Calculated properties

crystal	case	theory	remark	result
hydrogen at the coincidence-lattice interface between the (111) face of Rh and the (001) face of TiN	1 solute per 1.00 nm², 16:11 surface unit cell match, twist angle 4.3°, TiN strain 2.4% and -0.8%	RPBE	not checked against measurements; an idealized interface, with no sites tried inside the TiN	E_seg,min (from a bulk Rh interstitial site, negative if bound) -0.23 eV
H at the coincidence interface of Rh(111) with Ta-terminated WC-type TaN(0001)	one solute atom per 1.00 nm², matched at 16:13 surface cells, rotated by 13.9°, TaN strained by 1.5% and 1.5%	DFT (PBEsol)	not checked against measurements; an idealized interface, with no sites tried inside the TaN	E_seg,min (from a bulk Rh interstitial site, negative if bound) -0.34 eV
H located at the Σ5 (001) twist grain boundary of fcc Rh	one impurity atom per 0.72 nm²	DFT (PBEsol)	the same calculation in r2SCAN missed its lab check	E_seg,min (from a bulk Rh interstitial site, negative if bound) -0.26 eV
O at the Rh(111)/β-Si3N4(0001) coincidence interface	substitution at the most open Rh site, coverage one solute per 1.56 nm², 25 and 3 surface cells matched, relative rotation 30°, Si3N4 strained 2% and 2%	r2SCAN meta-GGA	not checked against measurements; an idealized interface, with no sites tried inside the Si3N4; the solute relaxes over 1 Å off that site	segregation energy from interstitial solution in bulk rhodium (negative when the solute is bound) -1.60 eV